| Compound | Symmetry | Case | Functional | Remark | Result |
|---|---|---|---|---|---|
| Pd3B | Pnma, no. 62 | structure optimized with r2SCAN, axes chosen so that b > a > c | hybrid DFT (HSE06) | - | Sharvin conductance per unit area through the (111) plane 0.572 ×10¹⁵ S/m² |
| the reaction Mo((CH3)3CN)2(N(CH3)2)2* → Mo(CH3C(CH2)(CH3)N)((CH3)3CN)(N(CH3)2)2* + H* on Mo(110) precovered with 1.7 N(CH3)2 per nm² | - | 1.75 nm² cell | r2SCAN+rVV10//rev-vdW-DF2 | the same calculation in rev-vdW-DF2 missed its lab check on clean surfaces' barriers | ETS − EIS, with the adsorbed reactant as initial state 0.56 eV; saddle-point energy with respect to the gaseous reactant -4.08 eV; transition-state energy relative to that on the clean surface, both referenced to the gas phase 0.39 eV |
| Si3N4 | P63/m | β-Si3N4-type structure, in compression along [2-1-10], other stresses relaxed | DFT-PBEsol | - | true stress in compression at 0.8% strain 2.46 GPa; true stress in compression at 2% strain 6.12 GPa; true stress in compression at 4% strain 11.9 GPa; true stress in compression at 6% strain 17.2 GPa; true stress in compression at 8% strain 21.9 GPa; true stress in compression at 10% strain 26.1 GPa |
| hydroxylated α-quartz SiO2(0001) (9.7 geminal silanols/nm²) | - | etch step (*O)2SiF2 + SF4(g) → (*O)SiF3 + *OSF3 (SF4 breaking the Si-O back bond), simulation box with 1.44 nm² in-plane area | rev-vdW-DF2//r2SCAN+rVV10 | r2SCAN+rVV10 missed its lab check on barriers | activation energy Ea with respect to the adsorbed reactant state 2.35 eV; E(TS) − E(separated reactants) 1.82 eV; reverse activation energy 0.26 eV |